Relaxed structures from a DFT study of one Br atom on free-standing graphene with a four-atom hole (one C and its three neighbours) whose 6 rim atoms each carry one H

They can include metastable forms, forms that only their symmetry keeps from distorting, and reference structures, such as a clean host or a free molecule. Many lattices were held, and may come from another functional. Learned potentials proposed many of the starting structures, and made any amorphous part.

A sheet (1 Br, 68 C and 6 H atoms, net moment 1 μB), relaxed in r2SCAN+rVV10:
75
Lattice="14.7365 0 0 -7.3683 12.7622 0 0 0 14" pbc="T T F"
H -6.181 11.42 5.156
C 8.582 10.46 5.649
H 6.139 11.576 5.642
C 7.353 9.828 5.908
C 6.131 10.53 5.922
C -4.926 9.896 6.035
C -3.699 10.641 6.206
C 7.368 8.464 6.281
C 9.824 8.493 6.309
C -3.689 12.075 6.336
C 4.922 0.015 6.427
H 0.405 1.594 6.353
C 8.6 7.781 6.373
C -2.471 9.938 6.366
C 4.938 9.934 6.352
C 7.376 0.012 6.541
C 2.505 0.065 6.455
C 4.932 1.432 6.533
C 2.506 1.465 6.51
C 1.3 2.167 6.536
C 8.6 6.378 6.543
C -3.686 7.801 6.475
C 6.142 7.791 6.462
C -2.459 8.513 6.464
C 4.922 8.51 6.488
C 0.003 9.939 6.549
C -1.231 10.647 6.458
C -1.222 12.066 6.454
C 7.376 1.428 6.59
C 6.153 2.139 6.587
C 3.727 2.162 6.572
C 6.147 3.557 6.63
C 7.371 4.263 6.64
C 7.371 5.676 6.595
C 9.824 5.68 6.632
C -3.685 6.389 6.62
C 6.144 6.382 6.587
C -1.231 7.807 6.6
C 1.233 7.808 6.647
C 3.695 7.811 6.619
C 0.001 8.518 6.597
C 2.466 8.521 6.609
C 2.482 9.949 6.601
C 1.238 10.649 6.596
C 3.715 10.661 6.602
C 1.237 12.068 6.602
H -5.815 12.356 6.614
C 9.826 0.016 6.735
C 8.593 2.14 6.676
C 3.701 3.569 6.655
C 8.595 3.556 6.681
C 2.468 4.268 6.735
C 4.925 4.273 6.655
C 9.817 4.269 6.724
C -2.46 5.681 6.745
C 2.463 5.684 6.741
C 4.919 5.684 6.66
C -1.232 6.39 6.735
C 1.23 6.387 6.726
C 3.692 6.395 6.685
C 9.814 1.433 6.779
C 1.235 3.542 6.754
C -0.004 5.666 6.805
C 11.016 2.156 6.94
C 11.035 3.566 6.866
C -0.009 4.25 6.925
C 12.265 4.272 6.905
C 3.702 12.08 6.852
C -1.256 3.552 7.127
C 12.198 0.045 7.266
C 12.205 1.456 7.27
C 13.382 2.198 7.5
H 5.737 12.299 7.585
H -0.523 1.666 7.948
Br -6.711 11.938 8.844

A sheet (1 Br, 68 C and 6 H atoms, net moment 1 μB), relaxed in r2SCAN+rVV10:
75
Lattice="14.7365 0 0 -7.3683 12.7622 0 0 0 14" pbc="T T F"
H -6.188 11.434 5.16
C 8.576 10.471 5.646
H 6.133 11.586 5.638
C 7.346 9.837 5.899
C 6.125 10.539 5.915
C -4.933 9.904 6.029
C -3.706 10.648 6.2
C 7.361 8.471 6.267
C 9.817 8.5 6.297
C 4.931 9.942 6.342
C -3.696 12.082 6.33
C 4.916 0.022 6.413
H 0.398 1.599 6.359
C 6.135 7.798 6.447
C 8.593 7.788 6.358
C -2.478 9.945 6.356
C -1.238 10.654 6.445
C -1.228 12.073 6.438
C 7.369 0.019 6.524
C 2.499 0.07 6.457
C 4.926 1.439 6.517
C 2.5 1.471 6.507
C 1.293 2.172 6.537
C 8.592 6.385 6.526
C -3.693 7.808 6.462
C -2.466 8.52 6.452
C 4.914 8.517 6.475
C -0.004 9.945 6.536
C 7.369 1.436 6.57
C 6.147 2.146 6.567
C 3.72 2.169 6.56
C 3.694 3.576 6.64
C 6.14 3.564 6.61
C 4.918 4.28 6.637
C 7.364 4.27 6.62
C 4.912 5.691 6.643
C 7.364 5.683 6.577
C 9.817 5.686 6.616
C -3.693 6.395 6.606
C 6.137 6.389 6.57
C -1.238 7.814 6.589
C 1.226 7.815 6.635
C 3.688 7.818 6.605
C -0.007 8.525 6.585
C 2.459 8.528 6.596
C 2.474 9.956 6.588
C 1.23 10.656 6.582
C 3.707 10.668 6.59
C 1.23 12.074 6.585
H -5.818 12.359 6.634
C 9.818 0.023 6.719
C 8.586 2.147 6.657
C 1.228 3.548 6.748
C 8.588 3.563 6.662
C 2.461 4.274 6.725
C 9.81 4.276 6.707
C -2.467 5.688 6.732
C 2.456 5.691 6.729
C -1.239 6.397 6.724
C 1.223 6.393 6.715
C 3.685 6.401 6.671
C 9.806 1.441 6.762
C -0.011 5.672 6.796
C 3.693 12.087 6.84
C 11.008 2.163 6.926
C 11.028 3.573 6.851
C -0.017 4.257 6.918
C 12.258 4.278 6.893
C -1.264 3.559 7.12
C 12.188 0.052 7.257
C 12.195 1.463 7.261
C 13.372 2.205 7.495
H 5.725 12.305 7.581
H -0.535 1.673 7.946
Br -6.757 11.91 8.84

A sheet (1 Br, 68 C and 6 H atoms, net moment 1 μB), relaxed in r2SCAN+rVV10:
75
Lattice="14.7365 0 0 -7.3683 12.7622 0 0 0 14" pbc="T T F"
H 5.859 9.832 5.196
Br 6.152 12.188 5.416
H -6.114 11.466 6.038
C 6.073 10.364 6.132
C 8.609 10.496 6.51
C 7.408 9.845 6.609
C 7.379 8.492 7.03
C -4.903 9.918 6.962
C 4.889 9.95 7.017
H 0.414 1.622 7.24
C 6.139 7.812 7.163
C 8.605 7.811 7.209
C -4.9 8.521 7.195
C 4.901 8.539 7.204
C -3.69 10.659 7.172
C 4.929 0.036 7.344
C 6.145 6.417 7.35
C -2.462 9.959 7.325
C -3.684 12.096 7.297
C 7.385 0.033 7.422
C 2.516 0.083 7.44
C 4.938 1.456 7.424
C 6.161 2.166 7.448
C 7.376 5.705 7.402
C 8.602 6.405 7.383
C -3.675 7.824 7.395
C -2.452 8.535 7.413
C -1.221 10.668 7.399
C 3.737 10.675 7.379
C -1.214 12.086 7.367
C 2.51 1.48 7.457
C 7.383 1.454 7.451
C 1.304 2.188 7.461
C 3.732 2.183 7.475
C 8.599 2.164 7.532
C 3.706 3.594 7.535
C 6.153 3.581 7.467
C 8.599 3.582 7.536
C 4.928 4.299 7.494
C 7.376 4.291 7.472
C 4.92 5.711 7.469
C 9.828 5.704 7.508
C -3.679 6.412 7.529
C 3.696 6.418 7.534
C 3.694 7.836 7.452
C 0.008 8.539 7.542
C 2.468 8.545 7.498
C 0.013 9.96 7.484
C 2.488 9.961 7.486
C 1.249 10.668 7.499
C 1.245 12.09 7.471
C 9.835 0.04 7.573
C 9.821 1.455 7.634
C 2.473 4.294 7.636
C 9.821 4.295 7.598
C 2.469 5.708 7.637
C 1.233 6.41 7.648
C -1.223 7.827 7.55
C 1.234 7.829 7.571
H -5.801 12.361 7.599
C 1.239 3.566 7.669
C -2.457 5.705 7.668
C 0.003 5.69 7.739
C -1.226 6.414 7.674
C 3.714 12.105 7.661
C 11.02 2.175 7.818
C 11.04 3.589 7.756
C -2.469 4.293 7.813
C -0.002 4.272 7.846
C -1.254 3.573 8.035
C 12.2 0.052 8.088
C 12.207 1.469 8.145
H 5.748 12.278 8.316
C 13.375 2.215 8.384
H -0.515 1.694 8.804

A sheet (68 C and 6 H atoms, net moment 2 μB), relaxed in r2SCAN+rVV10:
74
Lattice="14.7365 0 0 -7.3683 12.7622 0 0 0 14" pbc="T T F"
H -6.168 11.447 5.607
H 6.129 11.575 6.03
C 8.59 10.469 6.065
C 7.356 9.836 6.313
C 6.13 10.533 6.325
C -4.922 9.895 6.452
C -3.696 10.634 6.645
C 7.367 8.462 6.668
C 9.826 8.488 6.701
C 4.922 0.008 6.846
H 0.402 1.589 6.826
C 6.141 7.787 6.843
C 8.599 7.776 6.752
C -2.467 9.932 6.783
C 4.935 9.931 6.751
C -3.691 12.066 6.8
C 7.375 0.006 6.933
C 4.931 1.426 6.943
C 8.598 6.373 6.913
C -3.684 7.796 6.869
C -2.456 8.508 6.869
C 4.919 8.506 6.881
C -1.228 10.64 6.868
C -1.221 12.06 6.857
C 2.512 0.051 6.978
C 2.502 1.449 7
C 7.374 1.424 6.973
C 6.153 2.135 6.973
C 1.297 2.157 7.02
C 3.724 2.154 7.005
C 6.145 3.551 7.009
C 4.922 4.267 7.044
C 7.369 4.258 7.01
C 4.917 5.679 7.045
C 7.369 5.671 6.963
C 9.823 5.675 7.01
C -3.686 6.384 7.009
C 6.142 6.378 6.961
C -1.228 7.802 7.008
C 3.693 7.807 7.018
C 0.003 8.513 7.008
C 2.466 8.517 7.015
C 0.004 9.933 6.957
C 2.481 9.944 7.008
C 1.237 10.644 7.001
C 3.714 10.655 7.007
C 1.236 12.063 6.999
C 9.823 0.012 7.136
C 8.591 2.136 7.058
C 3.697 3.562 7.07
C 8.593 3.551 7.057
C 9.815 4.265 7.106
C -2.461 5.679 7.148
C -1.231 6.387 7.147
C 1.229 6.384 7.147
C 3.69 6.389 7.084
C 1.234 7.804 7.059
C 9.811 1.429 7.174
C 1.232 3.539 7.206
C 2.465 4.264 7.165
C -0.003 5.665 7.231
C 2.462 5.68 7.158
H -5.797 12.323 7.166
C 11.01 2.154 7.347
C 11.032 3.564 7.265
C 12.261 4.271 7.314
C 3.697 12.075 7.263
C -0.01 4.25 7.365
C -1.262 3.557 7.559
C 12.185 0.047 7.686
C 12.195 1.457 7.698
C 13.362 2.209 7.942
H 5.721 12.287 7.977
H -0.535 1.7 8.392
